compound & space group & method & G-modulus [GPa] & elastic modulus [GPa] \\
\hline
V5N6 & P63/mcm & DFT (r2SCAN) & 177 & 438 \\